Simulation summary

| compound | space group | functional | atomic volume [Å3/atom] |
|---|---|---|---|
| Tl$_2$As$_2$HfS$_6$ | P$\bar{3}$ | PW91 | 27 |